DFT results

We ran finite-field PBEsol on those unreacted O-H bonds that were held in place (5 per cell) around the step O-MoCl4* + SiH4 → O-MoHCl3* + SiH3Cl (earlier: MoCl5 binds at O-H and loses Cl as HCl) on hydroxylated (101) face of α-cristobalite SiO2 with 4.9 OH nm⁻² present as single silanols (slab model with a cell area of 1.6 nm²) (remark: not checked against measurements; the product may have lower forms; each bond is taken as a local mode) and found that its post-reaction IR intensity summed over their stretching modes, with the field perpendicular to the surface is 57 km/mol.